Simulation summary

Formula; Space group; Functional; Volume per atom [Å³ per atom]
Zr₂NiN₂; I4/mmm; r²SCAN; 12.1